Relaxed structures from a DFT study of these cases:
- a Si vacancy with added 2 H near the interface of Si2N2O on Si(001)
- a Si vacancy near the interface of Si2N2O on Si(001)

They can include metastable forms and reference structures, such as a clean host or a free molecule. Learned potentials proposed many of the starting structures, and made any amorphous part.

A periodic cell (H10N50O25Si160, charge -1, net moment 1 μB), relaxed in r2SCAN:
245
Lattice="11.5491 0 0 0 11.5491 0 -0.0578 0.2343 28.0609" pbc="T T T"
O 7.352 7.473 0.099
N 11.329 0.231 0.167
N 3.504 3.332 0.358
Si 9.498 3.911 0.723
Si 6.54 11.485 0.675
Si 1.387 0.333 0.889
Si 5.104 3.697 0.926
Si 5.889 7.628 0.865
Si 1.373 7.768 0.911
Si 9.704 0.094 0.987
Si 10.486 7.8 0.996
Si 2.078 4.021 1.141
Si 1.911 9.807 2.037
Si 5.823 1.806 2.109
Si 9.634 5.862 2.086
Si 5.974 9.637 2.104
Si 5.593 5.704 2.189
Si 9.535 2.057 2.253
Si 9.767 9.667 2.255
Si 1.682 2.08 2.412
Si 1.937 5.976 2.364
Si 3.909 9.744 3.385
Si 3.817 1.905 3.489
Si 7.656 5.798 3.452
Si 7.636 1.974 3.596
Si 11.492 5.761 3.597
Si 7.8 9.598 3.581
Si 0.108 9.738 3.615
Si 11.373 2.03 3.744
Si 3.837 5.914 3.696
Si 3.848 3.866 4.876
Si 7.687 3.92 4.905
Si 0.011 7.75 4.912
Si 7.705 7.678 4.928
Si 3.883 7.879 4.923
Si 3.845 11.58 4.891
Si 7.717 11.565 4.92
Si 11.531 0.062 5.015
Si 11.496 3.934 5.051
Si 1.943 0.052 6.304
Si 1.945 3.871 6.281
Si 5.758 3.914 6.258
Si 9.565 3.915 6.342
Si 9.645 7.714 6.301
Si 1.942 7.759 6.283
Si 5.785 7.774 6.309
Si 5.774 11.59 6.265
Si 9.603 11.576 6.344
Si 5.781 1.988 7.622
Si 1.965 5.798 7.63
Si 1.948 1.974 7.665
Si 9.615 1.979 7.677
Si 5.754 5.813 7.653
Si 9.638 5.807 7.71
Si 9.605 9.641 7.676
Si 1.919 9.674 7.662
Si 5.782 9.697 7.668
Si 0.015 1.97 9.022
Si 3.869 1.992 9.014
Si 7.689 1.996 9.014
Si 0.06 5.724 9.034
Si 3.841 5.769 9.041
Si 7.688 5.821 9.02
Si 0 9.651 9.026
Si 3.848 9.686 9.027
Si 7.691 9.698 9.04
Si 0.022 7.676 10.326
Si 3.843 7.72 10.337
Si 3.869 0.087 10.38
Si 7.686 0.092 10.381
Si 7.706 3.904 10.402
Si 7.66 7.75 10.356
Si 0.001 11.601 10.372
Si 0.098 3.815 10.501
Si 3.864 3.858 10.462
Si 9.628 7.703 11.637
Si 9.624 0.097 11.724
Si 1.931 7.666 11.697
Si 5.737 7.719 11.716
Si 1.929 11.628 11.729
Si 5.782 0.175 11.756
Si 5.806 3.822 11.793
Si 9.648 3.862 11.767
Si 2.021 3.706 11.986
Si 9.638 9.641 12.934
Si 1.927 9.651 12.94
Si 5.721 9.709 12.949
Si 1.946 5.789 13.137
Si 5.764 5.788 13.096
Si 9.595 5.833 13.061
Si 9.636 1.967 13.195
Si 5.545 2.002 13.258
Si 2.031 1.684 13.496
Si 7.678 9.532 14.19
Si 0.008 9.818 14.267
Si 3.811 9.808 14.324
Si 7.636 1.936 14.438
Si 11.509 5.968 14.4
Si 7.686 5.755 14.459
Si 3.874 5.907 14.511
Si 11.505 2.002 14.694
Si 3.223 0.289 15.361
H 3.325 3.025 15.513
Si 7.613 11.38 15.546
Si 7.603 7.731 15.712
Si 3.785 7.916 15.718
Si -0.027 7.997 15.658
H 4.356 1.107 15.871
Si 7.809 3.851 15.874
Si 0.014 4.17 15.865
Si 11.314 11.478 15.943
Si 3.783 4.259 16.21
Si 9.55 8.213 16.907
Si 5.936 10.6 16.921
Si 1.845 7.936 17.074
Si 5.672 8.165 17.064
Si 5.892 3.679 17.219
Si 9.281 11.108 17.15
Si 1.725 11.181 17.194
Si 9.726 4.405 17.312
Si 1.784 4.748 17.368
O 9.259 0.996 17.998
N 1.898 9.525 17.956
N 1.651 6.396 18.051
N 9.079 9.579 18.052
N 6.071 2.19 18.253
H 10.065 3.345 18.288
O 5.314 7.25 18.424
O 1.497 3.579 18.517
Si 9.752 6.579 18.469
N 1.929 0.716 18.556
N 6.314 4.69 18.63
Si 6.152 0.486 18.7
N 8.242 7.151 19.104
Si 1.721 2.249 19.4
Si 5.506 5.974 19.421
Si 8.839 1.458 19.48
Si 6.63 3.254 19.499
Si 8.276 8.85 19.472
N 4.841 11.228 19.589
Si 3.301 0.373 19.67
Si 1.089 6.611 19.696
N 10.987 7.065 19.668
Si 1.635 9.508 19.66
N 7.485 0.485 19.879
H 7.912 6.674 19.937
O 6.796 9.389 19.94
N 3.359 2.073 19.959
N 8.23 3.015 19.966
N 4.103 5.148 19.995
O 0.054 9.685 20.012
N 2.086 7.965 20.337
O 10.117 1.18 20.442
N 2.49 10.683 20.588
Si 4.106 3.427 20.658
Si 10.823 8.435 20.716
Si 5.493 10.031 20.736
O 5.697 3.125 20.842
N 1.328 5.355 20.785
O 6.256 6.484 20.837
N 0.793 2.519 20.928
N 9.204 8.812 20.943
Si 2.991 5.494 21.234
N 4.712 8.61 21.428
Si 7.479 0.35 21.59
Si 10.836 2.088 21.583
Si 8.417 3.277 21.675
O 10.028 3.513 21.785
Si 1.325 3.933 21.774
Si 3.059 8.156 21.798
N 3.041 3.899 21.869
N 6.01 11.148 21.984
H 7.675 4.45 22.115
Si 5.893 7.471 22.102
O -0.039 8.236 22.184
Si 2.404 10.809 22.264
N 8.698 10.995 22.345
N 8.023 1.787 22.492
N 3.047 6.606 22.509
Si 8.665 9.311 22.483
O 3.596 0.2 22.725
N 7.151 8.491 22.753
O 1.057 11.442 22.841
N 2.576 9.288 22.976
Si 5.119 0.337 23.214
N 10.739 1.445 23.212
Si 9.124 0.736 23.409
N 5.161 2.049 23.381
H 6.04 2.547 23.408
N 0.798 4.28 23.434
N 5.371 6.401 23.464
H 6.772 8.819 23.642
Si 11.088 8.095 23.742
Si 0.799 1.105 23.886
O 7.937 6.07 23.858
N 10.525 6.514 23.931
N 9.716 9.138 23.918
N 2.191 2.139 23.958
Si 3.764 5.991 23.983
Si 3.867 2.62 24.298
N 3.489 4.33 24.435
Si 11.311 5.119 24.424
Si 6.517 5.98 24.608
Si 2.189 9.382 24.634
Si 1.883 3.692 24.662
Si 9.201 5.956 24.814
N 0.873 8.235 24.84
N 5.397 11.367 24.811
N 8.512 11.583 24.909
N 9.866 4.367 25.014
H 1.779 10.716 24.953
H 5.214 10.42 25.114
O 6.544 4.481 25.228
Si 9.196 10.05 25.282
O 0.556 0.734 25.45
N 3.2 6.799 25.404
O 3.454 9.309 25.728
O 6.429 7.127 25.769
N 0.659 5.553 25.877
Si 1.504 7.002 25.872
N 4.123 2.086 25.966
Si 5.411 0.981 26.07
N 6.856 1.964 26.148
O 8.07 9.207 26.118
O 8.911 6.699 26.232
N 9.787 1.752 26.328
N 1.631 3.259 26.332
O 10.409 10.502 26.279
Si 8.252 0.992 26.374
Si 9.756 3.447 26.444
Si 10.972 0.489 26.544
Si 6.871 3.632 26.6
Si 7.695 7.716 26.602
Si 3.548 7.957 26.645
Si 2.937 2.443 27.141
Si 0.795 4.435 27.259
N 8.366 3.894 27.366
N 1.987 7.688 27.387
O 5.447 11.659 27.457
O 5.777 4.243 27.581
H 10.028 8.177 27.643
N 10.786 3.992 27.693
O 4.713 8.03 27.729
O 2.401 1.019 27.776
N 8.141 0.29 28.005

A periodic cell (H10N50O25Si160), relaxed in r2SCAN:
245
Lattice="11.5491 0 0 0 11.5491 0 -0.0578 0.2343 28.0609" pbc="T T T"
O 7.356 7.47 0.112
N 11.323 0.237 0.175
N 3.498 3.337 0.364
Si 9.489 3.915 0.721
Si 6.535 11.486 0.677
Si 1.38 0.337 0.895
Si 5.099 3.703 0.922
Si 5.892 7.629 0.872
Si 1.364 7.772 0.914
Si 9.697 0.103 0.988
Si 10.479 7.81 0.988
Si 2.073 4.027 1.144
Si 1.901 9.813 2.035
Si 5.815 1.813 2.103
Si 9.623 5.873 2.073
Si 5.962 9.646 2.096
Si 9.525 2.067 2.249
Si 5.585 5.708 2.187
Si 9.757 9.676 2.244
Si 1.672 2.089 2.413
Si 1.924 5.984 2.366
Si 7.647 5.812 3.437
Si 3.9 9.76 3.372
Si 3.809 1.919 3.481
Si 7.625 1.991 3.587
Si 11.473 5.775 3.589
Si 7.789 9.62 3.561
Si 0.094 9.752 3.605
Si 11.359 2.044 3.738
Si 3.828 5.929 3.689
Si 3.833 0.046 4.878
Si 3.837 3.882 4.865
Si 7.676 3.939 4.889
Si 7.687 7.703 4.895
Si 11.537 7.768 4.896
Si 3.871 7.9 4.906
Si 7.702 11.581 4.901
Si 11.514 0.076 5.003
Si 11.479 3.95 5.041
Si 5.764 0.061 6.246
Si 5.75 3.941 6.24
Si 1.928 0.07 6.284
Si 1.93 3.897 6.261
Si 9.546 3.939 6.328
Si 1.923 7.787 6.251
Si 5.779 7.804 6.281
Si 9.61 7.75 6.27
Si 9.582 11.595 6.325
Si 1.928 1.996 7.636
Si 5.771 2.011 7.595
Si 1.941 5.834 7.593
Si 5.747 5.85 7.621
Si 1.899 9.693 7.637
Si 5.775 9.719 7.647
Si 9.588 1.996 7.653
Si 9.595 5.851 7.668
Si 9.582 9.668 7.662
Si -0.012 2 8.983
Si 3.855 2.023 8.972
Si 7.666 2.007 9.003
Si 0.013 5.811 8.963
Si 3.83 5.835 8.983
Si 7.665 5.844 9.009
Si -0.019 9.684 9.002
Si 3.836 9.699 8.987
Si 7.673 9.711 9.036
Si -0.017 0.088 10.341
Si 3.852 0.105 10.316
Si 0.01 7.724 10.316
Si 3.832 7.756 10.322
Si 7.686 0.109 10.381
Si -0.004 3.906 10.371
Si 3.83 3.926 10.368
Si 7.684 3.912 10.387
Si 7.653 7.763 10.355
Si 9.622 7.728 11.636
Si 5.74 0.106 11.721
Si 9.627 0.107 11.727
Si 1.935 0.153 11.676
Si 5.741 3.891 11.744
Si 5.726 7.718 11.704
Si 1.925 7.768 11.688
Si 1.913 3.92 11.77
Si 9.626 3.892 11.757
Si 9.634 9.656 12.949
Si 1.917 9.755 12.949
Si 5.708 9.673 12.977
Si 1.999 2.005 13.133
Si 5.64 1.998 13.118
Si 5.747 5.802 13.11
Si 1.923 5.877 13.104
Si 9.585 5.854 13.058
Si 9.678 1.985 13.181
Si 7.675 9.532 14.207
Si 3.788 9.695 14.334
Si 0.013 9.836 14.277
Si 11.502 5.993 14.392
Si 7.652 1.926 14.504
Si 3.844 5.825 14.507
Si 7.681 5.76 14.46
Si 0.089 2.052 14.686
H 3.966 1.12 15.522
H 3.31 2.922 15.616
Si 7.646 11.358 15.595
Si 7.612 7.727 15.729
Si 3.776 7.815 15.729
Si -0.013 8.006 15.665
Si 7.805 3.871 15.896
Si 0.04 4.2 15.863
Si 11.464 11.508 15.938
Si 3.839 11.284 16.031
Si 3.771 4.197 16.23
Si 9.565 8.225 16.912
Si 5.899 10.615 16.96
Si 1.841 7.887 17.109
Si 5.671 8.14 17.067
Si 5.893 3.67 17.248
Si 9.37 11.131 17.161
Si 9.74 4.412 17.31
Si 1.823 11.094 17.291
Si 1.788 4.723 17.402
O 9.286 1.01 18.01
N 1.867 9.444 18.017
N 1.646 6.362 18.083
N 9.101 9.599 18.051
N 6.082 2.185 18.273
H 10.073 3.349 18.282
O 5.319 7.243 18.436
O 1.486 3.535 18.521
Si 9.767 6.589 18.475
N 1.924 0.674 18.617
N 6.318 4.686 18.646
Si 6.159 0.486 18.743
N 8.251 7.166 19.088
Si 1.723 2.222 19.431
Si 5.507 5.968 19.442
Si 8.854 1.456 19.497
Si 6.643 3.253 19.52
Si 8.29 8.86 19.482
N 4.85 11.22 19.622
Si 3.309 0.354 19.725
Si 1.088 6.586 19.733
N 10.99 7.053 19.688
Si 1.631 9.467 19.719
N 7.502 0.477 19.891
H 7.904 6.687 19.915
O 6.804 9.387 19.941
N 3.369 2.062 19.973
N 8.245 3.012 19.979
N 4.107 5.139 20.015
O 0.053 9.674 20.058
N 2.084 7.931 20.382
O 10.129 1.168 20.456
N 2.506 10.644 20.622
Si 4.116 3.416 20.679
Si 10.82 8.419 20.747
N 1.331 5.324 20.806
O 6.272 6.478 20.845
Si 5.504 10.014 20.762
O 5.708 3.116 20.858
N 0.806 2.494 20.953
N 9.201 8.798 20.958
Si 2.994 5.479 21.258
N 4.719 8.592 21.445
Si 7.491 0.341 21.607
Si 10.845 2.071 21.604
Si 8.431 3.27 21.694
O 10.043 3.5 21.797
Si 1.335 3.908 21.801
Si 3.068 8.138 21.834
N 3.052 3.883 21.89
N 6.024 11.138 22.001
H 7.689 4.445 22.129
Si 5.902 7.456 22.12
O -0.038 8.218 22.208
Si 2.415 10.788 22.296
N 8.711 10.985 22.355
N 8.034 1.778 22.503
N 3.046 6.587 22.535
Si 8.668 9.302 22.502
O 3.607 0.196 22.723
N 7.152 8.487 22.766
O 1.066 11.425 22.863
N 2.594 9.273 23.011
Si 5.127 0.331 23.226
N 10.747 1.43 23.229
Si 9.132 0.724 23.425
N 5.167 2.042 23.393
H 6.046 2.539 23.433
N 0.8 4.264 23.45
N 5.375 6.389 23.475
H 6.762 8.829 23.646
Si 11.088 8.086 23.767
Si 0.807 1.092 23.904
O 7.941 6.068 23.868
N 10.528 6.505 23.946
N 9.717 9.128 23.936
N 2.196 2.128 23.97
Si 3.769 5.978 24.005
Si 3.87 2.612 24.31
Si 11.312 5.108 24.434
N 3.49 4.319 24.455
Si 6.522 5.97 24.618
Si 1.885 3.681 24.68
Si 2.189 9.374 24.665
Si 9.203 5.948 24.827
N 5.393 11.357 24.822
N 0.872 8.23 24.863
N 8.509 11.572 24.918
N 9.865 4.357 25.02
H 1.78 10.71 24.975
H 5.208 10.41 25.127
O 6.547 4.467 25.226
Si 9.193 10.041 25.298
N 3.203 6.793 25.419
O 0.56 0.724 25.467
O 6.429 7.111 25.785
O 3.453 9.306 25.756
N 0.662 5.542 25.885
Si 1.506 6.992 25.886
N 4.121 2.079 25.978
Si 5.407 0.973 26.078
O 8.065 9.198 26.128
N 6.851 1.956 26.153
O 8.912 6.69 26.245
N 9.783 1.744 26.33
N 1.625 3.246 26.346
O 10.405 10.497 26.294
Si 8.247 0.986 26.378
Si 9.753 3.439 26.449
Si 10.969 0.485 26.553
Si 6.867 3.625 26.602
Si 7.695 7.706 26.613
Si 3.549 7.949 26.661
Si 2.936 2.438 27.151
Si 0.789 4.427 27.266
N 8.361 3.888 27.368
N 1.988 7.676 27.402
O 5.439 11.652 27.464
O 5.773 4.245 27.577
H 10.027 8.183 27.634
N 10.78 3.986 27.699
O 4.716 8.025 27.74
O 2.404 1.015 27.791
N 8.135 0.291 28.011

A periodic cell (H10N50O25Si160), relaxed in r2SCAN:
245
Lattice="11.5491 0 0 0 11.5491 0 -0.0578 0.2343 28.0609" pbc="T T T"
O 7.353 7.47 0.102
N 11.33 0.234 0.17
N 3.504 3.33 0.358
Si 9.497 3.913 0.722
Si 6.54 11.483 0.674
Si 1.388 0.332 0.89
Si 5.104 3.697 0.924
Si 5.89 7.627 0.867
Si 1.373 7.768 0.911
Si 9.705 0.096 0.99
Si 10.486 7.801 0.995
Si 2.079 4.02 1.142
Si 1.911 9.806 2.038
Si 5.823 1.806 2.106
Si 9.633 5.863 2.086
Si 5.975 9.637 2.105
Si 5.594 5.704 2.19
Si 9.536 2.059 2.252
Si 9.768 9.667 2.255
Si 1.682 2.08 2.412
Si 1.937 5.977 2.364
Si 3.91 9.745 3.383
Si 3.818 1.905 3.486
Si 7.656 5.799 3.452
Si 7.636 1.975 3.594
Si 11.491 5.761 3.596
Si 7.802 9.599 3.581
Si 0.109 9.737 3.617
Si 11.373 2.03 3.743
Si 3.837 5.914 3.695
Si 3.849 3.865 4.872
Si 7.688 3.921 4.904
Si 0.01 7.749 4.913
Si 7.706 7.678 4.928
Si 3.883 7.879 4.921
Si 3.846 11.582 4.888
Si 7.718 11.567 4.919
Si 11.532 0.063 5.014
Si 11.497 3.934 5.049
Si 1.944 0.053 6.3
Si 1.947 3.871 6.277
Si 5.758 3.915 6.254
Si 9.566 3.917 6.34
Si 9.645 7.714 6.304
Si 1.943 7.759 6.281
Si 5.784 7.775 6.307
Si 5.775 11.591 6.261
Si 9.605 11.579 6.342
Si 5.782 1.989 7.617
Si 1.967 5.796 7.626
Si 5.752 5.812 7.649
Si 1.95 1.975 7.661
Si 9.618 1.982 7.676
Si 9.637 5.806 7.712
Si 9.606 9.645 7.676
Si 1.92 9.675 7.657
Si 5.781 9.698 7.663
Si 0.02 1.974 9.02
Si 3.87 1.993 9.009
Si 7.689 1.999 9.008
Si 0.065 5.725 9.03
Si 3.842 5.769 9.039
Si 7.683 5.821 9.017
Si 0.004 9.653 9.022
Si 3.849 9.685 9.022
Si 7.689 9.699 9.036
Si 0.026 7.676 10.318
Si 3.841 7.72 10.332
Si 7.657 7.751 10.35
Si 3.869 0.088 10.372
Si 7.686 0.096 10.373
Si 7.704 3.904 10.399
Si 0.004 11.605 10.367
Si 0.104 3.819 10.5
Si 3.867 3.855 10.461
Si 9.629 7.698 11.621
Si 9.624 0.099 11.713
Si 5.782 0.172 11.748
Si 1.931 7.666 11.693
Si 5.734 7.716 11.71
Si 1.933 11.627 11.725
Si 5.805 3.822 11.797
Si 9.65 3.872 11.756
Si 2.03 3.72 11.991
Si 9.643 9.636 12.91
Si 1.922 9.65 12.935
Si 5.71 9.709 12.938
Si 1.957 5.801 13.149
Si 5.763 5.791 13.097
Si 9.601 5.839 13.056
Si 9.643 1.976 13.174
Si 5.534 1.99 13.259
Si 2.017 1.685 13.49
Si 7.682 9.513 14.157
Si -0.001 9.81 14.257
Si 3.801 9.825 14.319
Si 7.649 1.985 14.425
Si 11.512 5.968 14.398
Si 7.689 5.751 14.451
Si 3.887 5.927 14.526
Si 11.492 2.013 14.697
Si 3.157 0.303 15.34
H 3.342 3.04 15.503
Si 7.605 11.403 15.453
Si 7.63 7.729 15.704
Si 3.792 7.949 15.729
Si -0.018 7.995 15.655
Si 7.815 3.869 15.89
Si 0.016 4.177 15.869
Si 11.253 11.48 15.915
H 4.286 1.033 15.991
Si 3.787 4.269 16.217
Si 9.566 8.196 16.919
Si 6.208 10.541 16.996
Si 1.846 7.941 17.083
Si 5.699 8.14 17.068
Si 5.892 3.684 17.223
Si 9.233 11.085 17.181
Si 1.655 11.177 17.208
Si 9.737 4.4 17.324
Si 1.785 4.752 17.374
O 9.236 0.979 18.001
N 1.872 9.532 17.959
N 1.65 6.401 18.052
N 9.072 9.558 18.068
N 6.078 2.189 18.248
H 10.069 3.323 18.285
O 5.323 7.241 18.419
O 1.492 3.581 18.515
Si 9.758 6.566 18.487
N 1.906 0.718 18.551
N 6.318 4.689 18.632
Si 6.168 0.508 18.732
N 8.243 7.134 19.113
Si 1.711 2.254 19.404
Si 5.507 5.967 19.431
Si 8.842 1.463 19.492
Si 6.635 3.256 19.503
Si 8.275 8.826 19.498
N 4.837 11.221 19.543
Si 3.292 0.372 19.657
Si 1.092 6.612 19.704
N 10.989 7.065 19.677
Si 1.626 9.509 19.671
N 7.488 0.493 19.894
N 3.356 2.071 19.943
H 7.912 6.648 19.942
O 6.793 9.393 19.919
N 8.233 3.018 19.969
N 4.103 5.144 19.993
O 0.044 9.686 20.019
N 2.084 7.968 20.336
O 10.125 1.178 20.437
N 2.494 10.684 20.583
Si 4.104 3.421 20.656
Si 10.822 8.433 20.731
Si 5.486 10.027 20.727
O 5.695 3.115 20.835
N 1.332 5.352 20.785
O 6.257 6.486 20.838
N 0.792 2.52 20.927
N 9.2 8.801 20.959
Si 2.994 5.489 21.238
N 4.71 8.607 21.416
Si 7.474 0.351 21.605
Si 10.837 2.085 21.588
Si 8.417 3.278 21.685
O 10.028 3.51 21.784
Si 1.324 3.931 21.78
Si 3.059 8.156 21.801
N 3.041 3.893 21.866
N 5.993 11.155 21.965
H 7.672 4.452 22.116
Si 5.889 7.469 22.109
O -0.034 8.24 22.192
Si 2.403 10.812 22.263
N 8.691 10.993 22.352
N 8.022 1.786 22.497
N 3.049 6.605 22.508
Si 8.661 9.309 22.5
O 3.591 0.215 22.708
N 7.14 8.501 22.754
O 1.054 11.444 22.835
N 2.584 9.293 22.975
Si 5.11 0.344 23.209
N 10.738 1.441 23.213
Si 9.124 0.734 23.418
N 5.156 2.055 23.375
H 6.04 2.544 23.435
N 0.795 4.28 23.432
N 5.37 6.401 23.464
H 6.749 8.842 23.634
Si 11.089 8.097 23.752
Si 0.8 1.103 23.89
O 7.937 6.076 23.854
N 10.526 6.517 23.932
N 9.716 9.138 23.925
N 2.188 2.141 23.957
Si 3.764 5.991 23.988
Si 3.863 2.62 24.3
N 3.485 4.33 24.434
Si 11.31 5.12 24.424
Si 6.519 5.981 24.609
Si 2.194 9.384 24.637
Si 1.879 3.695 24.668
Si 9.2 5.958 24.814
N 0.877 8.238 24.841
N 5.395 11.369 24.801
H 1.786 10.722 24.945
N 8.512 11.582 24.914
N 9.865 4.369 25.011
H 5.223 10.419 25.104
O 6.547 4.481 25.225
Si 9.194 10.05 25.293
O 0.555 0.727 25.45
N 3.203 6.803 25.403
O 3.456 9.312 25.73
O 6.427 7.128 25.769
N 0.668 5.548 25.87
Si 1.508 7.002 25.873
N 4.122 2.083 25.964
Si 5.412 0.979 26.068
N 6.856 1.964 26.145
O 8.066 9.207 26.121
O 8.909 6.699 26.232
N 9.789 1.753 26.326
N 1.629 3.254 26.335
O 10.408 10.502 26.286
Si 8.252 0.995 26.378
Si 9.756 3.449 26.443
Si 10.973 0.49 26.548
Si 6.87 3.633 26.599
Si 7.692 7.715 26.605
Si 3.55 7.96 26.648
Si 2.937 2.439 27.143
Si 0.796 4.433 27.26
N 8.365 3.894 27.365
N 1.989 7.686 27.388
O 5.451 11.653 27.451
O 5.775 4.244 27.577
H 10.027 8.173 27.642
N 10.784 3.997 27.691
O 4.715 8.032 27.731
O 2.403 1.015 27.777
N 8.142 0.292 28.008

A periodic cell (H10N50O25Si160, charge +1, net moment 1 μB), relaxed in r2SCAN:
245
Lattice="11.5491 0 0 0 11.5491 0 -0.0578 0.2343 28.0609" pbc="T T T"
O 7.357 7.464 0.112
N 11.319 0.234 0.175
N 3.494 3.333 0.363
Si 9.484 3.912 0.712
Si 6.533 11.481 0.671
Si 1.375 0.335 0.893
Si 5.095 3.7 0.916
Si 5.892 7.624 0.866
Si 1.361 7.768 0.908
Si 9.694 0.099 0.984
Si 10.474 7.808 0.984
Si 2.068 4.025 1.139
Si 1.893 9.809 2.033
Si 5.809 1.809 2.097
Si 9.617 5.871 2.068
Si 5.957 9.642 2.091
Si 9.519 2.065 2.244
Si 5.58 5.705 2.182
Si 9.752 9.672 2.242
Si 1.667 2.089 2.409
Si 1.917 5.982 2.364
Si 7.64 5.812 3.431
Si 3.894 9.757 3.365
Si 3.804 1.917 3.474
Si 7.618 1.99 3.579
Si 11.465 5.774 3.586
Si 7.781 9.618 3.555
Si 0.087 9.747 3.605
Si 11.352 2.042 3.732
Si 3.823 5.927 3.683
Si 3.825 0.044 4.869
Si 3.829 3.879 4.856
Si 7.667 3.938 4.88
Si 7.675 7.703 4.889
Si 11.529 7.763 4.901
Si 3.863 7.898 4.9
Si 7.693 11.58 4.893
Si 11.507 0.074 4.998
Si 11.472 3.948 5.035
Si 5.754 0.058 6.236
Si 5.741 3.941 6.231
Si 1.921 0.069 6.277
Si 1.924 3.896 6.254
Si 9.535 3.939 6.318
Si 9.592 7.75 6.267
Si 1.92 7.784 6.251
Si 5.768 7.803 6.279
Si 9.571 11.595 6.314
Si 1.913 1.995 7.627
Si 5.759 2.01 7.581
Si 9.58 1.996 7.64
Si 1.936 5.829 7.59
Si 5.734 5.845 7.616
Si 1.895 9.695 7.633
Si 5.761 9.722 7.643
Si 9.585 5.846 7.661
Si 9.576 9.672 7.654
Si 0.002 5.819 8.949
Si 3.845 2.022 8.958
Si 7.651 2.008 8.987
Si 11.522 2.001 8.973
Si 3.822 5.83 8.988
Si 7.651 5.851 9
Si 3.828 9.702 8.993
Si 7.661 9.702 9.025
Si 11.521 9.681 8.99
Si 3.822 0.121 10.316
Si -0.022 3.918 10.345
Si 0.009 7.726 10.307
Si 3.825 7.754 10.323
Si 11.523 11.63 10.322
Si 7.705 0.113 10.363
Si 3.799 3.906 10.368
Si 7.696 3.907 10.374
Si 7.652 7.763 10.353
Si 9.624 7.727 11.627
Si 1.898 0.147 11.67
Si 9.629 0.097 11.723
Si 1.865 3.941 11.749
Si 5.724 3.938 11.733
Si 5.724 7.717 11.696
Si 1.919 7.773 11.687
Si 5.728 11.601 11.7
Si 9.624 3.898 11.755
Si 6.113 1.989 12.93
Si 9.642 9.648 12.945
Si 1.914 9.756 12.95
Si 5.717 9.652 12.999
Si 1.842 2.022 13.117
Si 5.758 5.823 13.128
Si 1.914 5.882 13.098
Si 9.59 5.86 13.054
Si 9.716 1.982 13.166
H 3.167 2.051 13.817
Si 7.692 9.522 14.209
Si 3.783 9.712 14.336
Si 0.013 9.832 14.281
Si 11.501 5.995 14.394
Si 3.84 5.814 14.495
Si 7.696 5.768 14.463
Si 7.783 1.917 14.574
Si 0.028 2.053 14.707
H 3.983 1.177 15.555
Si 7.667 11.329 15.612
Si 7.616 7.727 15.743
Si 3.775 7.814 15.727
Si -0.013 8.004 15.669
Si 7.823 3.898 15.915
Si 0.034 4.204 15.865
Si 11.464 11.498 15.945
Si 3.854 11.314 16.029
Si 3.821 4.236 16.239
Si 9.572 8.216 16.923
Si 5.898 10.617 16.968
Si 1.844 7.879 17.109
Si 5.669 8.136 17.072
Si 9.386 11.118 17.182
Si 5.903 3.663 17.256
Si 9.754 4.418 17.331
Si 1.832 11.095 17.293
Si 1.798 4.704 17.388
O 9.29 1.004 18.011
N 1.88 9.442 18.008
N 1.651 6.348 18.071
N 9.109 9.588 18.058
N 6.093 2.182 18.271
H 10.083 3.335 18.28
O 5.325 7.238 18.436
O 1.5 3.523 18.508
Si 9.774 6.584 18.491
N 1.929 0.668 18.616
N 6.331 4.681 18.648
Si 6.166 0.484 18.753
N 8.255 7.159 19.091
Si 1.731 2.216 19.433
Si 5.512 5.962 19.444
Si 8.862 1.45 19.503
Si 6.655 3.247 19.526
Si 8.295 8.851 19.493
N 4.856 11.212 19.62
Si 3.315 0.348 19.729
Si 1.099 6.576 19.73
N 11.001 7.046 19.688
Si 1.638 9.461 19.715
N 7.509 0.473 19.893
H 7.903 6.679 19.916
O 6.809 9.384 19.936
N 3.377 2.056 19.969
N 8.256 3.008 19.979
N 4.115 5.128 20.011
O 0.058 9.663 20.043
N 2.092 7.923 20.373
O 10.139 1.158 20.453
N 2.509 10.637 20.618
Si 4.124 3.407 20.682
Si 10.83 8.414 20.749
N 1.341 5.313 20.798
O 6.278 6.474 20.844
Si 5.511 10.007 20.766
N 0.813 2.488 20.948
O 5.716 3.106 20.858
N 9.21 8.79 20.962
Si 3.002 5.47 21.257
N 4.724 8.585 21.441
Si 7.497 0.336 21.611
Si 10.853 2.062 21.604
Si 8.442 3.266 21.698
O 10.054 3.492 21.794
Si 1.341 3.9 21.801
Si 3.074 8.132 21.832
N 3.059 3.875 21.889
N 6.028 11.134 22
H 7.7 4.442 22.128
Si 5.906 7.449 22.122
O -0.027 8.219 22.207
Si 2.419 10.783 22.295
N 8.718 10.979 22.353
N 8.042 1.773 22.502
N 3.05 6.58 22.531
Si 8.673 9.296 22.506
O 3.611 0.196 22.707
N 7.154 8.485 22.763
O 1.069 11.419 22.86
N 2.601 9.267 23.008
Si 5.127 0.328 23.225
N 10.753 1.423 23.228
Si 9.139 0.717 23.425
N 5.17 2.039 23.393
H 6.05 2.534 23.443
N 0.803 4.258 23.446
N 5.377 6.384 23.474
H 6.761 8.832 23.64
Si 11.093 8.082 23.767
Si 0.811 1.084 23.905
O 7.942 6.064 23.866
N 10.531 6.502 23.939
N 9.721 9.123 23.936
N 2.198 2.123 23.969
Si 3.771 5.972 24.005
Si 3.872 2.608 24.31
Si 11.313 5.103 24.428
N 3.491 4.314 24.454
Si 6.523 5.963 24.618
Si 1.886 3.676 24.679
Si 2.194 9.37 24.663
Si 9.205 5.946 24.823
N 5.388 11.351 24.819
N 0.875 8.228 24.862
N 8.511 11.565 24.915
N 9.866 4.354 25.014
H 1.79 10.709 24.969
H 5.201 10.404 25.124
O 6.546 4.458 25.22
Si 9.194 10.034 25.299
N 3.204 6.788 25.417
O 0.562 0.716 25.467
O 6.429 7.101 25.787
O 3.455 9.301 25.756
N 0.663 5.537 25.879
Si 1.507 6.987 25.883
N 4.12 2.075 25.978
Si 5.404 0.966 26.076
O 8.063 9.192 26.127
N 6.849 1.949 26.151
O 8.916 6.687 26.243
N 9.782 1.74 26.328
N 1.622 3.24 26.344
O 10.403 10.492 26.297
Si 8.246 0.981 26.374
Si 9.752 3.435 26.443
Si 10.967 0.48 26.55
Si 6.864 3.618 26.597
Si 7.695 7.7 26.611
Si 3.55 7.944 26.659
Si 2.933 2.432 27.149
Si 0.786 4.423 27.26
N 8.358 3.883 27.363
N 1.988 7.67 27.401
O 5.436 11.645 27.462
O 5.771 4.24 27.574
H 10.02 8.183 27.632
N 10.777 3.984 27.696
O 4.716 8.02 27.739
O 2.402 1.011 27.794
N 8.133 0.286 28.01
